| compound | symmetry | case | theory | remark | bulk elastic modulus [GPa] |
|---|---|---|---|---|---|
| Y₆In₂O | Fm3̄m, no. 225 | - | MACE-MPA-0 (machine-learned potential) | - | 58 |
| Sr₂AsBr | R3̄m, no. 166 | - | r2SCAN meta-GGA | - | 30 |
| MnFe₅Ni₂ | I4/mmm, no. 139 | - | MEAM (force field) | - | 170 |
| LiIrSe₂ | P3̄m1, no. 164 | at a pressure of 4 GPa | r2SCAN meta-GGA | - | 88 |
| Cs₂Rb₂Mg₄Sb₃As | I4mm, no. 107 | - | PET-OMAD-S (machine-learned potential) | - | 20 |
| NiPdGe2 | P21/m | - | PET-OMat-S (machine-learned potential) | - | 122 |
| BiTe2Cl4 | P-1 | - | PET-OMat-S+D3(BJ) (machine-learned potential) | - | 10 |
| Cs₂GeClBr₃ | Immm, no. 71 | - | PET-OMAD-S (machine-learned potential) | - | 18 |
| VCu₃ | P6₃/mmc, no. 194 | - | r2SCAN meta-GGA | not the ground state | 135 |
| Sc₄PtZnAlGa | R3m, no. 160 | - | PET-OMat-S (machine-learned potential) | - | 86 |
| TaCo₂B | P2₁/c, no. 14 | - | MACE-MPA-0 (machine-learned potential) | - | 287 |
| V₂WC₂ | Cmc2₁, no. 36 | - | SevenNet-l3i5 (machine-learned potential) | - | 257 |
| LiKPb2Cl6 | R3 | - | SevenNet-l3i5 (machine-learned potential) | - | 18 |
| Sc₃AsS₃ | P2₁/m, no. 11 | - | PET-MAD-S 1.6 (machine-learned potential) | - | 79 |
| AgAu₅In₂ | Pmm2, no. 25 | - | MACE-MPA-0 (machine-learned potential) | - | 98 |
| Ru2Ir9Co | P4/mmm | - | PET-OMat-S (machine-learned potential) | - | 306 |
| NaUO3 | Pm-3m | - | LDA+U | - | 149 |
| CaLa₂Ag₆ | P6/mmm, no. 191 | - | DFT (PBEsol) | - | 56 |
| ScHf₂In₃ | Cmmm, no. 65 | - | PET-MAD-S 1.6 (machine-learned potential) | - | 77 |
| Nb₃Ir₃Ge₂Si | P6̄2m, no. 189 | - | PET-OMat-S (machine-learned potential) | - | 224 |
| MgSc₂S₄ | R3̄m, no. 166 | - | PET-OMat-S+D3(BJ) (machine-learned potential) | - | 35 |
| VNiBi | P6₃/mmc, no. 194 | - | r2SCAN meta-GGA | not the ground state; doubtful | 101 |
| TiB | Pnma, no. 62 | - | HSE06 hybrid DFT | - | 229 |
| SrAg₂Al₃ | P6/mmm, no. 191 | - | DFT (PBEsol) | - | 76 |
| CuFeBi | P4/nmm, no. 129 | - | DFT (PBEsol) | - | 90 |
| Gd₂ScO₂ | I4/mmm, no. 139 | - | PET-OMat-S (machine-learned potential) | - | 30 |
| MoCoGe | Pnma | - | SevenNet-l3i5 (machine-learned potential) | - | 208 |
| In₄AlPAs₄ | Imm2, no. 44 | - | PET-OMAD-S (machine-learned potential) | - | 58 |
| PtCo₄Ni | P3m1, no. 156 | - | MACE-MPA-0 (machine-learned potential) | - | 206 |
| TiWCo₅RhAl₄ | Pmmm, no. 47 | - | MACE-MPA-0 (machine-learned potential) | - | 203 |
| C₆N₄ | Pm3̄m, no. 221 | - | r2SCAN+D3(BJ) | - | 393 |
| CaInCl6 | Fm-3m | - | DFT (PBEsol) | - | 28 |